Simulation summary

Within DFT (r2SCAN), Cs4CdC16 [P-3m1] is found to have a density of 2.68 g cm⁻³, a decomposition energy ΔE_d (compound minus competing phases) of 46 meV/atom and a DOS(E_F) of 0.23 per eV per atom.

CsInTe2 [I-4m2] was studied in DFT (r2SCAN), where its density equals 5.13 g cm⁻³, its decomposition energy ΔE_d (compound minus competing phases) equals 53 meV/atom and its cohesive energy per atom equals 2.79 eV/atom.

lithium niobite (LiNbO2) was studied in rev-vdW-DF2, where its density equals 5.73 g cm⁻³ and its decomposition energy ΔE_d (compound minus competing phases) equals -119 meV/atom.

Within DFT (r2SCAN), Na6Te5 [Imm2] is found to have a density of 3.66 g cm⁻³ and a cohesive energy per atom of 2.48 eV/atom.